## tetragonal Sc4SiTe3 in I4/mmm, I-on-Te substitution (site 1 of 2), 1 out of 15
r²SCAN results
lattice parameter a: 5.769 Å
lattice parameter c: 11.78 Å
⟨d⟩ from the doped site to its 6 NNs: 3.107 Å
ΔV/V (per-atom volumes): 0.458 %

## SrMn2F6 in P-31m
r²SCAN results
lattice parameter a: 5.536 Å
lattice parameter c: 5.151 Å

## rhombohedral Y8P3Se4S in R-3m
r²SCAN results
lattice parameter a: 8.019 Å
lattice parameter c: 20.03 Å

## Fe4NiAl5 in P4/mmm, Pt substituting for Ni, 1 in 4
PBEsol results
lattice parameter a: 2.865 Å
lattice parameter c: 14.21 Å
⟨d⟩ from the doped site to its 8 NNs: 2.562 Å
ΔV/V (per-atom volumes): 1.152 %